First-principles data

Compound & Case & Method & Remark & Result \\
\hline
polar orthorhombic (Pca21) Hf$_{0.5}$Zr$_{0.5}$O$_{2}$ with Al on 6.25% of the cation sites and F on 3.12% of the anion sites & stress-free, one Hf$_{15}$Zr$_{15}$Al$_{2}$O$_{62}$F$_{2}$ SQS, homogeneous ferroelectric reversal along the tetragonal-mediated path & r2SCAN+rVV10 & the tetragonal structure is distorted & volume per cation site (at the transition state) 33.49 Å³; computed band gap (at the transition state) 4.59 eV \\
orthorhombic lead zirconium oxide & Cu in an interstitial position (Cu$_{i}$) & DFT (r2SCAN) & - & distance from the Cu atom to its nearest neighbour, O (charge +3) 1.83 Å; distance from the Cu atom to its nearest neighbour, O (charge +2) 1.95 Å; distance from the Cu atom to its nearest neighbour, O (charge +1) 1.91 Å; distance from the Cu atom to its nearest neighbour, O (charge -1) 2.04 Å \\
reaction Ru(Cp)* → Ru* + (Cp)* on Al-terminated RuAl(100) precovered with 7.4 Al per nm² & A = 1.07 nm² & harmonic transition-state theory on RPBE//rev-vdW-DF2 & DFT didn't follow the whole path & log10 of the forward rate constant in s⁻¹ (200 °C) -9.0; log10 of the forward rate constant in s⁻¹ (300 °C) -5.1; log10 of the forward rate constant in s⁻¹ (400 °C) -2.4; log10 of the backward rate constant in s⁻¹ (300 °C, per site at unit coverages) 12.9 \\
amorphous multicomponent oxide with In, Ga and Zn cations in a mole ratio of 4:2:3 & O atom (bonded to 1 Ga and 2 Zn; 3.26 Å from the defect) at an O vacancy (charge 0; the missing O was bonded to 2 In and 1 Zn; nearest metals In at 1.8 Å, Zn at 2.0 Å, In at 2.1 Å, In at 3.5 Å and Ga at 3.5 Å) & DFT (r2SCAN) & not checked against measurements; a learned potential made the glass; with the core hole its sign may differ & initial-state O 1s binding-energy shift (relative to its element's mean in the defect-free film) -0.21 eV; initial-state O 1s binding-energy shift (relative to the same atom without the defect) 0.20 eV \\